With r²SCAN, we obtain for Sc2Hf3ZrAl6 (Imm2) an average volume per atom of 18.9 Å³/atom.

With r²SCAN, we obtain for Ta4Nb5W (#38) an average volume per atom of 17.8 Å³/atom.